DFT results

[HSE06] Ca₆Ga₂O [Fm-3m, #225] (remark: without LO-TO splitting): maximum zone-center phonon frequency (no LO-TO splitting) = 308 cm-1
[MACE-MPA-0 (machine-learned potential)] CoPt6In [P4/mmm] (remark: not the ground state; without LO-TO splitting): maximum zone-center phonon frequency (no LO-TO splitting) = 177 cm-1
[Stillinger-Weber (force field)] Zn₅HgSe₃Te₃ [P3m1, #156] (remark: without LO-TO splitting): maximum zone-center phonon frequency (no LO-TO splitting) = 313 cm-1
[r2SCAN] lanthanum hafnate [P2₁, #4] (remark: without LO-TO splitting): maximum zone-center phonon frequency (no LO-TO splitting) = 781 cm-1; vs lab value: La2Hf2O7 (pyrochlore, Fd-3m): highest zone-centre phonon 755 cm⁻¹ (powder, highest Raman-active mode, F2g, Raman spectroscopy)
[PET-OMAD-S (machine-learned potential)] Hg₃STe₂ [P3m1, #156] (remark: without LO-TO splitting): maximum zone-center phonon frequency (no LO-TO splitting) = 249 cm-1
[PET-OMAD-S+D3(BJ) (machine-learned potential)] BiGaWO₆ [P312, #149] (remark: without LO-TO splitting): maximum zone-center phonon frequency (no LO-TO splitting) = 778 cm-1
[PET-OMat-S (machine-learned potential)] Sn₂PbBi₂ [I4/mmm, #139] (remark: without LO-TO splitting): maximum zone-center phonon frequency (no LO-TO splitting) = 130 cm-1
[PET-MAD-S 1.6 (machine-learned potential)] ordered Rb₀.₅K₀.₅AgTe [P-3m1, #164] (remark: without LO-TO splitting): maximum zone-center phonon frequency (no LO-TO splitting) = 135 cm-1